cubic Sr3AsCl3 in #221 by r²SCAN+rVV10 => Vzz(Sr) -10.9 ×10²¹ V/m², Sr quadrupolar asymmetry parameter ηQ 0.00, size of the Sr NMR quadrupolar coupling CQ 80.6 MHz, highest nuclear quadrupole resonance frequency of strontium 13.4 MHz, Vzz(As) 0.00 ×10²¹ V/m², Vzz(Cl) -3.99 ×10²¹ V/m²
hexagonal BaAgP (barium silver phosphide) in #187 by r²SCAN+rVV10 => Vzz(Ba) -6.84 ×10²¹ V/m², Ba quadrupolar asymmetry parameter ηQ 0.00, size of the Ba NMR quadrupolar coupling CQ 39.0 MHz, highest nuclear quadrupole resonance frequency of barium 19.5 MHz, Vzz(Ag) 25.1 ×10²¹ V/m², Ag quadrupolar asymmetry parameter ηQ 0.00
orthorhombic Zr3SiN in #63 by r2SCAN => Vzz(Si) -0.90 ×10²¹ V/m², Si quadrupolar asymmetry parameter ηQ 0.04, Vzz(N) -1.25 ×10²¹ V/m², N quadrupolar asymmetry parameter ηQ 0.89, size of the N NMR quadrupolar coupling CQ 0.619 MHz, highest nuclear quadrupole resonance frequency of nitrogen 0.603 MHz
monoclinic CaY2HfN4 (calcium yttrium hafnium nitride) in #10 by r2SCAN => Vzz(Ca) -1.42 ×10²¹ V/m², Ca quadrupolar asymmetry parameter ηQ 0.44, size of the Ca NMR quadrupolar coupling CQ 1.40 MHz, highest nuclear quadrupole resonance frequency of calcium 0.293 MHz, Vzz(Hf) -17.5 ×10²¹ V/m², Hf quadrupolar asymmetry parameter ηQ 0.27
tetragonal HfZr2TiN (hafnium zirconium titanium nitride) in #123 by r2SCAN => Vzz(N) -0.69 ×10²¹ V/m², N quadrupolar asymmetry parameter ηQ 0.00, size of the N NMR quadrupolar coupling CQ 0.342 MHz, highest nuclear quadrupole resonance frequency of nitrogen 0.257 MHz
monoclinic Tl2Pt5S6 (thallium platinum sulfide) in #14 by r2SCAN => Vzz(Tl) 11.2 ×10²¹ V/m², Tl quadrupolar asymmetry parameter ηQ 0.75
monoclinic C14H8MnN8 in #15 by r²SCAN+rVV10 => Vzz(Mn) 1.90 ×10²¹ V/m², Mn quadrupolar asymmetry parameter ηQ 0.19, size of the Mn NMR quadrupolar coupling CQ 15.2 MHz, highest nuclear quadrupole resonance frequency of manganese 4.51 MHz
cubic Mo-Cr-Pt compound MoCr4Pt in #216 by r2SCAN => Vzz(Mo) -0.57 ×10²¹ V/m², Mo quadrupolar asymmetry parameter ηQ 0.00, size of the Mo NMR quadrupolar coupling CQ 0.305 MHz, highest nuclear quadrupole resonance frequency of molybdenum 0.091 MHz, Vzz(Cr) -3.02 ×10²¹ V/m², Cr quadrupolar asymmetry parameter ηQ 0.18